Computed values

We ran DFT (PBEsol) on a single ruthenium adatom on ruthenium (0001) with a quarter-monolayer chlorine coverage (remark: not checked against measurements; the adatom is metastable, as it's lower once it enters or rearranges the surface; it may sink or react before it hops; the added element's arrangement is assumed) and found that its hopping barrier along the easiest diffusion direction is 0.631 eV. We ran ωB97M-V//r2SCAN+rVV10 on the reaction O-H* + GaCl3 → O-GaCl2* + HCl (first ligand exchange) on hydroxylated bixbyite In2O3(111), with 3.4 bridging OH per nm² (1.78 nm² cell) (remark: r2SCAN+rVV10 missed its lab check on barriers; other bonds change too; the saddle covers only part of the step) and found that its surface reaction barrier from the adsorbed reactant, E_act is 1.64 eV, its ETS relative to separated reactants is -1.09 eV, its reverse activation barrier with an intermediate as starting state is 1.65 eV and its overall activation energy, largest rise from any state to a later one, with desorption included is 1.64 eV. We ran optB88-vdW//rev-vdW-DF2 on H2O* dissociation to OH* and H* on the Ir(211) surface with 1.6 preadsorbed EtCp ligands per nm² (slab area 1.82 × 10⁻¹⁴ cm² per cell) (remark: the same calculation in rev-vdW-DF2 missed its lab check on clean surfaces' barriers; the clean surface's cell may differ in width) and found that its change in transition-state energy from the clean surface, with both energies relative to the gas is -0.04 eV. We ran transition-state theory with Eckart tunneling on PBE0-D3(BJ)//ωB97X-D3(BJ) on the gas-phase ligand-exchange reaction SiHCl3 + Ga(CH3)3 → SiHCl2CH3 + Ga(CH3)2Cl (remark: not checked against measurements) and found that its log10 of the high-pressure-limit rate constant (cm³ molecule⁻¹ s⁻¹) at 100 °C is -27.6, its log10 of the high-pressure-limit rate constant (cm³ molecule⁻¹ s⁻¹) at 200 °C is -25.0, its log10 of the high-pressure-limit rate constant (cm³ molecule⁻¹ s⁻¹) at 300 °C is -23.3 and its log10 of the high-pressure-limit rate constant (cm³ molecule⁻¹ s⁻¹) at 400 °C is -22.0. We ran HSE06 hybrid DFT on La_Zr-Ta_Zr in baddeleyite (O2Zr) (charge -1, spin 1/2, about C1 symmetry, nucleus: Zr with 7 O at 2.02 to 2.29 Å, 3.96 Å from the atom with the most spin) (remark: hardly checked against measurements for such a metal; the isotropic part is numerically unsure by about 3 MHz; the isotropic part lacks core polarization) and found that its ⁹¹Zr principal hyperfine coupling constant of smallest magnitude is 3.00 MHz, its A(⁹¹Zr) principal value (middle in magnitude) is 4.28 MHz and its ⁹¹Zr principal hyperfine coupling constant of largest magnitude is 6.25 MHz. When Ga on Al's site next to Zn on Al's site in wurtzite AlN (P63mc) (charge 0, spin 1/2, about Cs symmetry, nucleus: Zn with 4 N at 1.96 to 2.21 Å, part of the defect, 2.21 Å from the atom with the most spin) is calculated with HSE06 hybrid DFT (remark: the isotropic part lacks core polarization), the isotropic hyperfine coupling constant of ⁶⁷Zn is -50.9 MHz and the axial hyperfine parameter b(⁶⁷Zn) (where A∥ = a + 2b) is 8.97 MHz. When an Al atom (bonded to 5 O at 1.76 to 1.95 Å; 2.2 Å from the defect's centre; 0.9 Å into the amorphous Al2O3 from the interface) at an O vacancy with added H (charge +3; 1.2 Å into the amorphous HfO2 from the interface) in a stack of amorphous HfO2 film on amorphous Al2O3 is calculated with HSE06 ΔSCF (remark: atoms' shifts narrowly missed their lab check; one small model of the interface; includes a wider rearrangement of the stack; atoms move off their sites; the passivant doesn't stay bonded at the defect; the frozen core made Al's shifts 12% off in test molecules), the Al 2p core-level shift (CLS) referenced to the same atom in the defect-free cell is 0.91 eV. When XeF2 adsorbed on Ge(100)-(2×1), with one OH and one H on each dimer, and every OH on the same side of the row (coverage 0.78 per nm², intact) is calculated with r2SCAN+rVV10 (remark: at best metastable, as a reacted form is lower in r2SCAN+rVV10), the d_min(H···F) for O-H···F hydrogen bonds donated by the surface is 1.88 Å and the largest change in d(Xe–F) from the free to the adsorbed molecule is 0.045 Å. We ran r2SCAN on r2SCAN+rVV10 geometries on an I atom (in HfI2; bonded to Hf, and to Ni of the surface; one of 2 alike) of reacted HfI4 (split into HfI2 (on Ni and Si), I (on Ni) and I (on Si)) on clean (010)-oriented NiSi surface (Pnma convention, b shorter than a and c) (areal coverage of 0.89 per square nanometer) (remark: the thin slab distorts; the surface is metastable, as it has a lower form; other products may be lower) and found that its ground-state QTAIM charge of I is -0.47 e, its Q_Bader of I (final state, incl. core-hole charge) is 0.02 e, its gain in QTAIM electron population of the adsorbate due to the core hole (exaggerates the charge transfer) is 0.70 and its initial-state I 3d5/2 CLS range over like atoms (max − min) is 0.17 eV. When an ordered monolayer of the alcohol C18H38O (R-OH → RO* + H*, R = octadecyl, H* on a surface anion) on alpha-phase Al2O3 with a clean exposed (1-102) plane (molecules packed at 4.11 per nm², 1 to a cell) is calculated with r2SCAN+rVV10 on rev-vdW-DF2 geometries (remark: this kind of calculation missed its lab check; such changes were mostly too negative), the change in work function after coating, taken as the vacuum-level step with band bending neglected is -0.46 eV. When the recoil ejection of Hf from the surface of (001) surface of monoclinic HfO2, bare and reconstructed (Hf bound to the surface by 5 Hf-O bonds and 0.92 Å lower than the top atom of the slab, kicked 50° off the outward normal along a random unobstructed azimuth, 1.06 nm² lateral cell, 0 K) is calculated with r2SCAN molecular dynamics (remark: not checked against measurements; may be off, as the trajectory didn't conserve energy well; it passes close to another atom; a weaker kick sends it skimming sideways, and might free it in the end), the recoil threshold Eth, Hf removed as HfO2 is 40.5 eV. We ran DFT (PBEsol) on the band of the antisymmetric deformation of CH3 bonded to N (3 modes per cell) at the reacting site before the step O-H* + (O)2Hf(C5H5)(NMe2)* → (O)3Hf(C5H5)* + HNMe2 (earlier: HfCp(NMe2)3 binds at O-H and loses NMe2 as HNMe2, then the grafted group loses NMe2 as HNMe2 to another O-H) on amorphous SiO2 with 4.1 OH/nm² (computational cell 1.5 nm² in area) (remark: not checked against measurements; one small patch, and a learned potential made the glass) and found that its infrared band strength per cell for out-of-plane polarisation is 12 km/mol. When the transition state of the gas-phase ligand exchange CoCp2 + Al(CH3)3 → Co(CH3)Cp + Al(CH3)2Cp (doublet path, step 2 of 2) is calculated with ωB97X-V (remark: spin-contaminated), the imaginary frequency magnitude is 48 1/cm, the bond length d_Co–Al of the additional bond between the two reacting species is 2.64 Å, the Mayer bond order (MBO) of the additional Co–Al bond linking the reactants is 0.27, the net Hirshfeld charge on the first reactant moiety is 0.10 e and the sum of atomic spin populations over the first reactant is 1.04. We ran a collision-limit estimate on r2SCAN-D4//PBE0-D3(BJ) on the gas-phase reaction [GaCl2(OAc)]2 → 2 GaCl2(OAc) (remark: not checked against measurements) and found that its upper-bound log10 k(p→∞) at 200 °C, with k in s⁻¹ is 8.1, its upper-bound log10 k(p→∞) at 300 °C, with k in s⁻¹ is 10.1 and its upper-bound log10 k(p→∞) at 400 °C, with k in s⁻¹ is 11.5. When an I atom (in HfI3; bonded to Hf, and to Si of the surface; one of 2 alike) of reacted HfI4 (split into HfI3 (on Co and Si) and I (on Co and Si)) on CoSi2(111) without adsorbates, its outer trilayer consisting of one Co plane between two Si planes (areal coverage of 0.91 per square nanometer) is calculated with RPBE ΔSCF on r2SCAN+rVV10 geometries (remark: not checked against measurements; other products may be lower), the ΔBE(I 3d5/2) vs. I bonded to Hf in HfI4(g) (adsorbate-free surface work function Φ added) is -1.87 eV. When the reaction CF2O* → CFO* + F* on Pt(111) is calculated with RPBE//rev-vdW-DF2, the transition-state energy referenced to the vapor-phase reactant is 1.04 eV. We ran HSE06 on r2SCAN geometries on a Zn atom (bonded to 4 O; 2.99 Å from the defect) at an O vacancy with two H 3.6 and 3.9 Å away (charge +2; as one H on metal and a hydroxyl; the missing O was bonded to 1 In and 3 Zn; the metals nearest to the vacant site are Zn at 1.7 Å, Zn at 2.2 Å, Zn at 2.2 Å, In at 2.5 Å and Zn at 3.0 Å) in a-In–Ga–Zn–O with cation ratio In:Ga:Zn = 2:1:3 (remark: such values missed their lab check; a learned potential made the glass; the sign means little, as η is near 1) and found that its ⁶⁷Zn quadrupolar coupling constant C_Q is -18.7 MHz. When gaseous InHBr (name: bromohydridoindium) is calculated with binary-encounter-Bethe (BEB) theory on G0W0 levels//ωB97X-D3(BJ) (remark: this method missed its lab check), the maximum total electron-impact ionization cross section is 9.51 Å². When vacancy-mediated Ag diffusion in IrSi (Pnma, no. 62) (at an Ir lattice site with a paired Ir vacancy, cell axes ordered b < a < c, rich limits bounded by the pure elements or by spontaneously forming vacancies, no competing compounds included) is calculated with PBEsol on r2SCAN geometries (remark: the same calculation in r2SCAN missed its lab check; an upper bound; diffusion in real samples may be far faster), the Q with thermal equilibrium vacancies (Ir-rich limit) is 4.89 eV and the Q with thermal equilibrium vacancies (Si-rich limit) is 3.44 eV. We ran r2SCAN meta-GGA on an O atom (bonded to 3 In and 1 Zn; to 2 In and 2 Zn without the defect; 2.03 Å from the defect) at an O vacancy (charge 0; the missing O was bonded to 1 In and 3 Zn; nearest metals Zn at 1.6 Å, In at 1.6 Å, Zn at 2.2 Å, Zn at 2.8 Å and In at 3.3 Å) in non-crystalline In-Zn oxide of metal composition In:Zn = 1:2 (remark: such values missed their lab check; a learned potential made the glass; it may ionize in a larger cell; the sign means little, as η is near 1) and found that its ¹⁷O NMR quadrupolar coupling parameter C_Q is 2.36 MHz and its asymmetry ηQ of the quadrupole coupling tensor is 0.95. We ran PBEsol on HSE06 geometries on C_O-La_Hf in ordered Hf0.5Zr0.5O2 (Pc, no. 7) (polar orthorhombic phase, Hf and Zr in alternate (001) planes, charge 0, spin 1/2, on the O site with 2 Hf and 2 Zr at a mean 2.19 Å, about C1 symmetry, nucleus: C with 1 O at 1.40 Å, 2 Zr at 2.15 to 2.59 Å, 1 Hf at 2.17 Å and 1 La at 2.58 Å, part of the defect and with the most spin) (remark: this charge is never the stable one) and found that its A_iso(¹³C) is 28.4 MHz, its ¹³C anisotropic hyperfine parameter b (A∥ = a + 2b) is 48.2 MHz and its site spin magnetisation (Voronoi-cell integration) is 0.529 electrons. We ran ωB97X-D3(BJ) on the gas-phase silylation TS for W(CH3)6 + Si2H6 → W(SiH3)(CH3)5 + SiH3CH3 (reaction path with spin multiplicity 1) and found that its Mayer bond order of the longer additional C-Si bond between the two reactants is 0.14 and its net Hirshfeld charge on the first reactant moiety is 0.09 e. We ran DFT-LDA on a perovskite cell of 8 CaTiO3 units with co-substitution of 2 Ca by Na and 2 Ti by Nb (single SQS, relaxed to zero stress) (remark: not checked against measurements; the perovskite cell's tilts and polarity may come from its cation order) and found that its E − 0.75 E(perovskite CaTiO3) − 0.25 E(perovskite NaNbO3) is 31.2 meV per formula unit. When the reaction Ni(CH2CHCH2)Cp(g) + 3 SiH4(g) → NiSi2(s) + CpH(g) + SiH3CH2CHCH2(g) + 4 H2(g) is calculated with ωB97M-V with measured sublimation enthalpies and rev-vdW-DF2's formation energy of the solid (remark: this method missed its lab check), the ΔHr at 298 K is -2.77 eV.